DFT results

[DFT (PBE)] ordered GaAs₀.₂₅Sb₀.₇₅ [Amm2]: lattice parameter a = 4.318 Å, length of lattice vector b = 8.636 Å, c = 12.19 Å, calculated density = 5.253 g/cc, mean nearest-neighbour (NN) spacing = 2.596 Å, shortest As–X distance (X in the first shell) = 2.538 Å
[HSE06 hybrid DFT] FeCr₂Se₄ [Fd3̄m], keeping the FeCr₂S₄ lattice: calculated VBM–CBM gap = 0.00 eV